HSE06 gives Ga on Sn's site next to Ga on Sn's site in α-SnO in P4/nmm a metastable (+1/+2) thermodynamic transition level above the valence band edge of 0.58 eV, a metastable (+1/+2) thermodynamic transition level below the conduction band edge of 0.03 eV, a metastable (−2/−1) thermodynamic transition level above the valence band edge of 0.42 eV and a metastable (−2/−1) thermodynamic transition level below the conduction band edge of 0.19 eV.

r2SCAN predicts that the (102) surface of TlCu6S4 in I4/mmm (ending in TlCu2 over S and, on the other side, ending in S over S and 4 Cu) has an average surface energy of 0.36 J m-2 and a half the trace of the mean surface stress tensor (tensile positive) of 0.1 N/m.

r2SCAN with HSE06 band edges gives substitutional Ag on the Si site in β-Si3N4 a (0/+1) thermodynamic transition level above the valence band edge of 0.42 eV, a (0/+1) thermodynamic transition level below the conduction band edge of 5.35 eV, a (−1/0) thermodynamic transition level above the valence band edge of 1.30 eV, a (−1/0) thermodynamic transition level below the conduction band edge of 4.46 eV, a (−2/−1) thermodynamic transition level above the valence band edge of 2.23 eV and a (−2/−1) thermodynamic transition level below the conduction band edge of 3.54 eV.

r2SCAN predicts that the (001) surface of orthorhombic Sc3IrC4 in Immm (Sc-terminated, with 2 C beneath) has a Sc surface-atom displacement along the outward normal, referenced to the slab center of -0.13 Å.

r2SCAN+rVV10 gives monoclinic PtSbSe4 in C2/m a formation enthalpy of -0.3 eV/atom.

PBE0 predicts that substitutional C on the N site next to a B vacancy defect in cubic BN (remark: C_N–v_B(+1) can rearrange into a lower defect; C_N–v_B can rearrange into a lower defect) has a (0/+1) thermodynamic transition level above the valence band edge of 0.51 eV.

r2SCAN+rVV10 gives rhombohedral ScP2Se6 in R3 an energy of exfoliation of 16.6 meV Å⁻², an E_exfol/atom of 64 meV/atom, an exfoliation energy from a more stable stacking of 18.0 meV Å⁻² and a density of states D(E_F) of the free-standing layer of 0.76 per eV per atom.

r2SCAN predicts that the (101) surface of orthorhombic MgB4 in Pnma (terminated by 2 B, with B beneath) has a surface energy per unit area of 2.2 J m-2.

r2SCAN+rVV10 with HSE06 band edges gives F vacancy in ZrSnF6 in P2/c (site 4g at 0.11 0.2 0.03) (remark: further charges may be stable) a 300 K emission peak width (FWHM) for capture of a VBM hole by the 0 charge state of 0.74 eV.

r2SCAN with HSE06 band edges gives Cd at a substitutional site in α-Ge (in the growth that favours it most) (remark: further charges may be stable) a defect formation energy at the valence band maximum (q = 0) of 1.73 eV, a defect formation energy at the valence band maximum (q = -1) of 1.92 eV and a defect formation energy at the valence band maximum (q = -2) of 2.32 eV.

HSE06 gives substitutional C on the Si site next to a Si vacancy defect in alpha-quartz SiO2 (remark: C_Si–v_Si(-4) may not be converged; C_Si–v_Si can rearrange into a lower defect; v_Si(-4) may not be converged) a binding energy of the complex ((C_Si–Vac_Si) (q = -4) from C_Si (q = 0) + Vac_Si (q = -4), energy cost of separating the pair) of 0.92 eV.

HSE06 gives substitutional S on the O site in orthorhombic BiO(IO3) in Pca21 (site 4a at 0.15 0.7 0.23) a (+2/+4) thermodynamic transition level above the valence band edge of 1.34 eV, a (+2/+4) thermodynamic transition level below the conduction band edge of 2.20 eV, a (0/+2) thermodynamic transition level above the valence band edge of 2.04 eV and a (0/+2) thermodynamic transition level below the conduction band edge of 1.51 eV.